First-principles data

Calculations on a Ga atom (bonded to 4 O; 3.54 Å from the defect) at interstitial H (charge -1; as a hydroxyl; nearest metals In at 2.6 Å, Zn at 2.6 Å, Ga at 3.0 Å, Ga at 3.0 Å and Ga at 3.1 Å) in amorphous InGaZnO4 of low density (5.24 g/cm³) with LAK on r2SCAN geometries (remark: such values missed their lab check; a learned potential made the glass; metals trap two of the electrons, and in HSE06 such forms are almost never as stable as charge +1) yield a quadrupole coupling C_Q of ⁷¹Ga of -4.3 MHz.